Calculated properties

With rev-vdW-DF2, we obtain for AlIn3Sb4 in Pmm2, orthorhombic (remark: doubtful: it includes the strain energy of another functional's geometry) a ΔHf of -0.1 eV per atom.
With r²SCAN+D3(BJ), we obtain for SnHgCl6 in R-3, rhombohedral a ΔHf of -1.0 eV per atom.
With WC, we obtain for Sb3S2 in R-3m, rhombohedral a ΔHf of -0.1 eV per atom.
Calculations on Sn2CuAuPd in P3m1, trigonal with HSE06 yield a ΔHf of -0.3 eV per atom.
With MACE-MPA-0 (machine-learned potential), we obtain for LiGeP2 in I-42d, tetragonal a ΔHf of -0.1 eV per atom.
With SCAN+rVV10, we obtain for Au3Sc2Ca in P4/mmm, tetragonal a ΔHf of -1.0 eV per atom.
With optB88-vdW, we obtain for GeSi4C5 in I-4m2, tetragonal (remark: doubtful: it includes the strain energy of another functional's geometry) a ΔHf of -0.2 eV per atom.
With SCAN+rVV10, we obtain for NaH2I in P21/m, monoclinic a ΔHf of -0.8 eV per atom.
With rMS-RPBEl, we obtain for TiSnPt2Se8 in P2/m (remark: doubtful: it includes the strain energy of another functional's geometry) a ΔHf of -0.5 eV per atom.
Calculations on Li3SbS4 in I-42m with LDA (remark: doubtful: it includes the strain energy of another functional's geometry) yield a ΔHf of -0.9 eV per atom.
Calculations on TiZrSi in Ima2, orthorhombic with PBEsol yield a ΔHf of -0.7 eV per atom.
With PBEsol, we obtain for V3TiZr2O2 in Imm2, orthorhombic a ΔHf of -1.2 eV per atom.
Calculations on CuMgSrSi2 in I-4m2, tetragonal with r²SCAN+D3(BJ)-ATM yield a ΔHf of -0.4 eV per atom.
Calculations on SnMgLi2Se4 in I-4, tetragonal with HSE06 yield a ΔHf of -1.1 eV per atom.
Calculations on Zr3MgN in Pm-3m, cubic with mBEEF yield a ΔHf of -0.8 eV per atom.
With SCAN, we obtain for PtSrAs in P-6m2, hexagonal a ΔHf of -1.2 eV per atom.
With PBEsol, we obtain for BiScBa2O6 in Fm-3m, cubic a ΔHf of -2.5 eV per atom.
With MS2, we obtain for CrP2 in P-6m2 a ΔHf of -0.2 eV per atom.
Calculations on Pt2Ru2TiHf3Sb4 in C2, monoclinic with PBEsol yield a ΔHf of -0.8 eV per atom.
Calculations on MnGeF6 in P-1 with PBEsol yield a ΔHf of -2.4 eV per atom.
Calculations on GaIn3P2Sb2 in C2, monoclinic with SCAN (remark: doubtful: it includes the strain energy of another functional's geometry) yield a ΔHf of -0.2 eV per atom.
Calculations on B4AsP3 in Cm, monoclinic with RPA@r²SCAN yield a ΔHf of -0.4 eV per atom.
Calculations on RuAgNb in P63/mmc, hexagonal with HSE06 yield a ΔHf of 0.4 eV per atom.
Calculations on Ti4Ru4C3N in I4mm with LDA (remark: doubtful: it includes the strain energy of another functional's geometry) yield a ΔHf of -0.7 eV per atom.